We ran r2SCAN+rVV10 on the reaction [C2H3O2]* + Hf(OiPr)4 → OiPr* + [C2H3O2]Hf(OiPr)3* (Hf(OiPr)4 = tetraisopropoxohafnium) at a full inhibitor layer of acetic acid (bound by AcOH → C2H3O2* + ½ H2; 6.7 per nm²) on clean (111) surface of copper (lateral cell area: 1.48 nm²) (remark: not checked against measurements; a product has no bond to the surface, and might desorb) and found that its reaction energy (from the separated reactants to the adsorbed products) is -0.21 eV.
When the reaction [C2H3O2]* + Mo(MeCp)(CO)2(NO) → [C2H3O2]Mo(MeCp)(CO)(NO)* + CO (Mo(MeCp)(CO)2(NO) = dicarbonyl(methylcyclopentadienyl)(nitrosyl)molybdenum) at a full inhibitor layer of acetic acid (bound by AcOH + OH* → C2H3O2* + H2O; 3.4 per nm²), less one molecule per cell, on amorphous SiO2 with 4.1 OH/nm² (surface cell area 1.45 nm², p = 10 Pa) is calculated with transition-state theory on rev-vdW-DF2//r2SCAN+rVV10 (remark: not checked against measurements; from a constrained structure, not a true saddle; one patch of a glass that a learned potential made; the separated products may be too high; the slab has a lower form; with estimated vibrations), the log10 of the net rate per site in s⁻¹, ignoring competing reactions (150 °C) is -13.4, the log10 of the net rate per site in s⁻¹, ignoring competing reactions (250 °C) is -11.2 and the log10 of the net rate per site in s⁻¹, ignoring competing reactions (350 °C) is -9.6.
When RuO4 adsorbed on a full inhibitor layer of hexanethiol (bound by HexSH → C6H13S* + ½ H2; 5.6 per nm²) on TiN(100) (clean surface) (surface cell area 1.78 nm², p = 10 Pa) is calculated with transition-state theory on rev-vdW-DF2//r2SCAN+rVV10 (remark: not checked against measurements; with estimated vibrations), the log10 of the equilibrium fractional coverage by the intact molecule, ignoring reactions (250 °C) is -8.1.
When MoCl5 adsorbed on a full inhibitor layer of butylphosphonic acid (bound by BuPO3H2 → PC4H10O3* + ½ H2; 4.8 per nm²) on clean (111) surface of platinum (lateral cell area: 1.67 nm²) is calculated with r2SCAN+rVV10, the shortest distance from the molecule's Cl to an inhibitor's H is 2.06 Å, the shortest distance from the molecule's Mo to an inhibitor's O is 2.08 Å, the height of the precursor's Mo above the undisturbed layer's top heavy atom is 1.8 Å and the net Bader charge of the adsorbed molecule is -0.05 e.